DFT results

DFT-LDA run on IrPtCu9Al (Imm2, no. 44), (001) plane strained biaxially by -1.5% finished: DOS near EF (about ±0.4 eV) = 0.383 states/eV per atom, E_strain = 2.454 meV atom⁻¹, mean in-plane stress (negative in compression) = -2.255 GPa
GGA-PBEsol run on Fe3Au3O8 (R32, no. 155) finished: DOS near EF (about ±0.4 eV) = 0.549 states/eV per atom, spin polarization near the Fermi level = -55.78 %, maximum local spin moment = 2.439 μ_B
r2SCAN+rVV10 run on TaPI (P3m1, no. 156) (remark: doubtful) finished: DOS near EF (about ±0.4 eV) = 0.487 states/eV per atom
GGA-PBEsol run on Mg10GeBi (C2, no. 5) finished: DOS near EF (about ±0.4 eV) = 0.442 states/eV per atom